At the PET-OMat-S (machine-learned potential) level, Mo4Co3Ir (Pmm2, orthorhombic) shows a lowest optical phonon frequency at Γ (imaginary shown as negative) of 58.87 cm^-1.